First-principles data

crystal & space group & case & functional & remark & result \\
\hline
low-density non-crystalline InGaZnO$_4$ (mass density 5.24 g/cm³) & - & Ga atom (neighbours O at 1.84, 1.85 and 1.95 Å; H at 1.57 Å; nearest metal Ga at 3.10 Å; 1.57 Å from the defect) at an O vacancy holding one H (charge +1; as H on metal; the missing O was bonded to 2 Ga and 1 Zn; nearest metals Ga at 1.9 Å, Zn at 2.7 Å, Ga at 3.1 Å, Zn at 3.2 Å and Ga at 3.3 Å) & HSE06 ΔSCF on r2SCAN geometries & not checked against measurements; a learned potential made the glass; without the cell's charged background, about 0.2 eV higher per unit of positive charge & Ga 2p BE shift vs. mean Ga BE of the defect-free film -0.36 eV \\
zinc-blende GaAs & No. 216 & interstitial gallium ($\mathrm{Ga_{i}}$), charge +1, atom: Ga with 4 As at 2.41 to 2.55 Å and 1 Ga at 2.64 Å, bonded to the defect's own Ga & HSE06 ΔSCF on r2SCAN geometries & such values missed their lab check, which had only other elements; one k-point can split like atoms by about 0.3 eV & Ga 2p core-level shift (CLS) referenced to the ideal bulk crystal 0.36 eV \\
amorphous form of Ga$_2$O$_3$ & - & metal with a share of the trapped electrons at an O vacancy holding one H (charge -1; with two electrons trapped on metals) & HSE06 ΔSCF on r2SCAN geometries & not checked against measurements; a learned potential made the glass; without the cell's charged background, about 0.2 eV higher per unit of positive charge; some sites include a lasting rearrangement of the glass; most sites are probably less stable than at charge +1 & Ga 2p binding energy minus its mean value in the defect-free film (averaged over 22 Ga sites) -0.43 eV; Ga 2p binding energy minus its mean value in the defect-free film (minimum over 22 Ga sites) -1.44 eV; maximum ΔE$_B$(Ga 2p) over 22 Ga-occupied sites, referenced to the mean for Ga in the defect-free film -0.02 eV \\
a-In–Ga–Zn–O with cation ratio In:Ga:Zn = 1:3:6 & - & nearest metal to an H on metal at an O vacancy holding one H (charge +1) & LAK ΔSCF on r2SCAN geometries & not checked against measurements; a learned potential made the glass; without the cell's charged background, about 0.2 eV higher per unit of positive charge; some sites include a lasting rearrangement of the glass & Ga 2p binding energy minus its mean value in the defect-free film (averaged over 8 Ga sites) 0.20 eV; Ga 2p binding energy minus its mean value in the defect-free film (minimum over 8 Ga sites) -0.20 eV; maximum ΔE$_B$(Ga 2p) over 8 Ga-occupied sites, referenced to the mean for Ga in the defect-free film 0.48 eV \\
amorphous Ga-Zn oxide (Ga:Zn = 1:2) & - & Ga atom (neighbours O at 1.83, 1.84 and 1.84 Å; H at 1.68 Å; nearest metal Zn at 3.01 Å; 1.68 Å from the defect) at an O vacancy holding one H (charge -1; as H on metal; the missing O was bonded to 2 Ga and 1 Zn; nearest metals Zn at 1.6 Å, Ga at 1.8 Å, Zn at 3.0 Å, Ga at 3.2 Å and Zn at 3.3 Å) & r2SCAN ΔSCF & not checked against measurements; a learned potential made the glass; metals trap two of the electrons, and in HSE06 such forms are almost never as stable as charge +1; without the cell's charged background, about 0.2 eV higher per unit of positive charge & Ga 2p BE shift vs. mean Ga BE of the defect-free film 0.67 eV \\
amorphous InGaO_x (In/Ga = 1/1) & - & Ga atom (neighbours O at 1.79, 1.85 and 1.87 Å; H at 1.65 Å; nearest metal Ga at 2.83 Å; 1.65 Å from the defect) at an O vacancy holding two H (charge +2; as one H on metal and a hydroxyl; the missing O was bonded to 1 In and 2 Ga; nearest metals In at 2.0 Å, Ga at 2.2 Å, Ga at 2.2 Å, Ga at 3.2 Å and In at 3.3 Å) & HSE06 ΔSCF on r2SCAN geometries & not checked against measurements; a learned potential made the glass; the structure isn't a minimum in HSE06; without the cell's charged background, about 0.2 eV higher per unit of positive charge & Ga 2p BE shift vs. mean Ga BE of the defect-free film 0.17 eV \\
a-In–Ga–Zn–O with cation ratio In:Ga:Zn = 4:2:3 & - & Ga atom (neighbours O at 1.82, 1.87 and 1.89 Å; H at 1.58 Å; nearest metal Zn at 3.20 Å; 1.58 Å from the defect) at an O vacancy holding one H (charge -1; as H on metal; the missing O was bonded to 1 In, 1 Ga and 2 Zn; nearest metals In at 1.4 Å, In at 2.1 Å, In at 2.1 Å, Zn at 3.0 Å and Ga at 3.4 Å) & HSE06 ΔSCF on r2SCAN geometries & not checked against measurements; a learned potential made the glass; metals trap two of the electrons, and in HSE06 such forms are almost never as stable as charge +1; without the cell's charged background, about 0.2 eV higher per unit of positive charge & Ga 2p BE shift vs. mean Ga BE of the defect-free film 0.22 eV \\
wurtzite GaN & - & hydrogen–fluorine defect pair ($\mathrm{H_{i}}$–$\mathrm{F_{N}}$), charge +1, atom: Ga with 3 N at 1.89 to 1.91 Å and 1 F at 1.93 Å, 1.9 Å from the defect & r2SCAN ΔSCF & such values missed their lab check, which had only other elements & Ga 2p core-level shift (CLS) referenced to the ideal bulk crystal 1.01 eV; initial-state contribution to the Ga 2p core-level shift relative to the perfect crystal 0.90 eV; final-state term of the Ga 2p CLS (referenced to the defect-free bulk) 0.11 eV \\
amorphous In-Ga-Zn oxide (In:Ga:Zn = 1:3:2) & - & Ga atom (neighbours O at 1.81, 1.83 and 1.84 Å; H at 1.68 Å; nearest metal Ga at 2.86 Å; 1.68 Å from the defect) at an O vacancy holding two H (charge +2; as one H on metal and a hydroxyl; the missing O was bonded to 2 Ga and 1 Zn; nearest metals Ga at 1.9 Å, Ga at 2.0 Å, Zn at 2.9 Å, Ga at 3.3 Å and Ga at 3.3 Å) & r2SCAN ΔSCF & not checked against measurements; a learned potential made the glass; without the cell's charged background, about 0.2 eV higher per unit of positive charge & Ga 2p BE shift vs. mean Ga BE of the defect-free film 0.76 eV \\
a-In–Ga–Zn–O with cation ratio In:Ga:Zn = 4:1:1 & - & Ga atom (neighbours O at 1.88, 1.90, 1.92 and 1.96 Å; H at 1.79 Å; nearest metal In at 3.11 Å; 1.79 Å from the defect) at an O vacancy holding one H (charge +1; as H on metal; the missing O was bonded to 2 In, 1 Ga and 1 Zn; nearest metals Ga at 2.0 Å, Zn at 2.2 Å, In at 2.4 Å, In at 2.6 Å and In at 2.8 Å) & LAK ΔSCF on r2SCAN geometries & not checked against measurements; a learned potential made the glass; without the cell's charged background, about 0.2 eV higher per unit of positive charge & Ga 2p BE shift vs. mean Ga BE of the defect-free film -0.03 eV \\
SiO$_2$/GaN system (polar GaN orientations) & - & Ga atom (bonded to 3 O at 1.78 to 1.92 Å and 1 N at 1.97 Å; 2.5 Å from the defect's centre; 1.2 Å into the amorphous SiO2 from the interface at the N face (000-1) of GaN) at interstitial H (charge +1; 3.6 Å into the amorphous SiO2 from the interface at the N face (000-1) of GaN) in a stack & PBEsol ΔSCF on HSE06 geometries & atoms' shifts narrowly missed their lab check; one small model of the interface & ΔE$_B$(Ga 2p) relative to the same atom in the defect-free system 1.18 eV; Ga 2p ΔBE, initial-state part (with defect minus without, same atom) 1.23 eV; final-state contribution to the Ga 2p core-level shift relative to the same atom without the defect -0.05 eV \\
amorphous In-Ga-Zn oxide (In:Ga:Zn = 2:1:1) & - & Ga atom (with a share of the trapped electrons; neighbours O at 1.82, 1.83 and 1.91 Å; nearest metal Ga at 2.48 Å; 3.33 Å from the defect) at an O vacancy holding one H (charge -1; as H on metal; the missing O was bonded to 1 In, 1 Ga and 1 Zn; nearest metals Zn at 1.9 Å, In at 2.2 Å, Ga at 2.4 Å, Ga at 3.0 Å and Ga at 3.4 Å) & r2SCAN ΔSCF & not checked against measurements; a learned potential made the glass; metals trap two of the electrons, and in HSE06 such forms are almost never as stable as charge +1; includes a lasting rearrangement of the glass; without the cell's charged background, about 0.2 eV higher per unit of positive charge & Ga 2p BE shift vs. mean Ga BE of the defect-free film -0.59 eV \\
a-In–Ga–Zn–O with cation ratio In:Ga:Zn = 1:2:1 & - & Ga atom (neighbours O at 1.84, 1.86, 1.97 and 2.06 Å; H at 1.66 Å; nearest metal In at 3.20 Å; 1.66 Å from the defect) at an O vacancy holding one H (charge -1; as H on metal; the missing O was bonded to 1 In, 2 Ga and 1 Zn; nearest metals Ga at 1.8 Å, In at 2.0 Å, In at 2.2 Å, Zn at 2.5 Å and In at 3.2 Å) & LAK ΔSCF on r2SCAN geometries & not checked against measurements; a learned potential made the glass; the structure isn't a minimum in HSE06; metals trap two of the electrons, and in HSE06 such forms are almost never as stable as charge +1; without the cell's charged background, about 0.2 eV higher per unit of positive charge & Ga 2p BE shift vs. mean Ga BE of the defect-free film -0.36 eV \\
a-HfO$_2$/a-InGaZnO$_4$ stack & - & Ga atom (bonded to 5 O at 1.84 to 2.03 Å; 1.0 Å into the amorphous InGaZnO4 from the interface) in a stack & HSE06 ΔSCF & atoms' shifts narrowly missed their lab check; one small model of the interface & Ga 2p chemical shift from the average binding energy in the bulk-like region of the amorphous InGaZnO$_4$ -0.58 eV \\
amorphous Ga-Zn oxide (Ga:Zn = 5:1) & - & Ga atom (neighbours O at 1.85, 1.88, 1.89, 1.93 and 2.26 Å; nearest metal Ga at 3.08 Å; 3.48 Å from the defect) at interstitial H (charge +1; as a hydroxyl; nearest metals Ga at 2.3 Å, Ga at 2.4 Å, Zn at 2.4 Å, Ga at 2.7 Å and Ga at 2.8 Å) & r2SCAN ΔSCF & not checked against measurements; a learned potential made the glass; without the cell's charged background, about 0.2 eV higher per unit of positive charge & Ga 2p BE shift vs. mean Ga BE of the defect-free film -0.09 eV \\
amorphous GaZnO_x (Ga/Zn = 2/1) & - & metal with a share of the trapped electrons at an O vacancy holding one H (charge -1; with two electrons trapped on metals) & HSE06 ΔSCF on r2SCAN geometries & not checked against measurements; a learned potential made the glass; without the cell's charged background, about 0.2 eV higher per unit of positive charge; some sites include a lasting rearrangement of the glass; most sites are probably less stable than at charge +1 & Ga 2p binding energy minus its mean value in the defect-free film (averaged over 11 Ga sites) -0.51 eV; Ga 2p binding energy minus its mean value in the defect-free film (minimum over 11 Ga sites) -0.92 eV; maximum ΔE$_B$(Ga 2p) over 11 Ga-occupied sites, referenced to the mean for Ga in the defect-free film -0.20 eV \\
amorphous Al2O3 on β-Ga2O3(-201) & - & Ga atom (bonded to 6 O at 1.94 to 2.08 Å; 7.0 Å into the β-Ga2O3 from the interface) in a stack & PBEsol ΔSCF on HSE06 geometries & atoms' shifts narrowly missed their lab check; one small model of the interface; the glass has partly ordered & ΔBE of Ga 2p (reference: mean line inside β-Ga$_2$O$_3$) -0.08 eV; initial-state part of the Ga 2p shift (relative to the mean line inside the β-Ga2O3) -0.08 eV; final-state (screening) part of the Ga 2p shift (relative to the mean line inside the β-Ga2O3) 0.00 eV \\
a-In–Ga–Zn–O with cation ratio In:Ga:Zn = 1:1:4 & - & Ga atom (neighbours O at 1.81, 1.81 and 1.84 Å; H at 1.73 Å; nearest metal Zn at 2.72 Å; 1.73 Å from the defect) at an O vacancy holding two H (charge 0; as two H on metals; the missing O was bonded to 1 Ga and 2 Zn; nearest metals Zn at 1.8 Å, Zn at 1.9 Å, Ga at 2.4 Å, Zn at 3.3 Å and Ga at 3.3 Å) & HSE06 ΔSCF on r2SCAN geometries & not checked against measurements; a learned potential made the glass & Ga 2p BE shift vs. mean Ga BE of the defect-free film 0.50 eV \\
amorphous In-Ga-Zn oxide (In:Ga:Zn = 10:1:1) & - & Ga atom (neighbours O at 1.86, 1.87, 1.90, 2.00 and 2.12 Å; nearest metal In at 3.05 Å), defect-free, quenched sample 1 & HSE06 ΔSCF on r2SCAN geometries & not checked against measurements; a learned potential made the glass & Ga 2p BE shift vs. mean Ga BE of the defect-free film -0.03 eV \\
amorphous InGaO_x (In/Ga = 1/2) & - & Ga atom (with a share of the trapped electrons; neighbours O at 1.87, 1.88 and 1.92 Å; nearest metal In at 2.54 Å; 1.44 Å from the defect) at an O vacancy (charge 0; the missing O was bonded to 1 In and 2 Ga; nearest metals Ga at 1.4 Å, Ga at 2.0 Å, In at 2.1 Å, Ga at 3.4 Å and Ga at 3.4 Å) & LAK ΔSCF on r2SCAN geometries & not checked against measurements; a learned potential made the glass & Ga 2p BE shift vs. mean Ga BE of the defect-free film 0.03 eV \\
Al$_2$O$_3$/In$_{0.5}$Ga$_{0.5}$As(110) & - & Ga atom (bonded to 1 O at 2.12 Å and 3 As at 2.42 to 2.57 Å; 1.0 Å into the In0.5Ga0.5As from the interface) in a stack & HSE06 ΔSCF & atoms' shifts narrowly missed their lab check; one small model of the interface; the alloy is an ordered stand-in & Ga 2p CLS vs. mean BE inside In$_{0.5}$Ga$_{0.5}$As 0.56 eV \\
a-In–Ga–Zn–O with cation ratio In:Ga:Zn = 2:3:1 & - & nearest metal to an H on metal at interstitial H (charge -1) & LAK ΔSCF on r2SCAN geometries & not checked against measurements; a learned potential made the glass; without the cell's charged background, about 0.2 eV higher per unit of positive charge; most sites include a lasting rearrangement of the glass; most sites probably have a lower form & Ga 2p binding energy minus its mean value in the defect-free film (averaged over 4 Ga sites) -0.28 eV; Ga 2p binding energy minus its mean value in the defect-free film (minimum over 4 Ga sites) -0.44 eV; maximum ΔE$_B$(Ga 2p) over 4 Ga-occupied sites, referenced to the mean for Ga in the defect-free film -0.11 eV \\
amorphous In-Ga-Zn oxide (In:Ga:Zn = 2:2:1) & - & Ga atom (neighbours O at 1.82, 1.82 and 1.91 Å; H at 1.54 Å; nearest metal In at 3.01 Å; 1.54 Å from the defect) at interstitial H (charge -1; as H on metal; nearest metals Ga at 1.5 Å, Ga at 2.5 Å, In at 2.6 Å, In at 3.0 Å and In at 3.1 Å) & HSE06 ΔSCF on r2SCAN geometries & not checked against measurements; a learned potential made the glass; usually not the lowest form at this charge; includes a lasting rearrangement of the glass; without the cell's charged background, about 0.2 eV higher per unit of positive charge & Ga 2p BE shift vs. mean Ga BE of the defect-free film -0.11 eV \\
a-In–Ga–Zn–O with cation ratio In:Ga:Zn = 1:4:1 & - & metal atom (of those within 4 Å) whose 1s level changes most at interstitial H (charge +1) & LAK ΔSCF on r2SCAN geometries & not checked against measurements; a learned potential made the glass; without the cell's charged background, about 0.2 eV higher per unit of positive charge; some sites include a lasting rearrangement of the glass & Ga 2p binding energy minus its mean value in the defect-free film (averaged over 7 Ga sites) 0.22 eV; Ga 2p binding energy minus its mean value in the defect-free film (minimum over 7 Ga sites) -0.11 eV; maximum ΔE$_B$(Ga 2p) over 7 Ga-occupied sites, referenced to the mean for Ga in the defect-free film 0.44 eV \\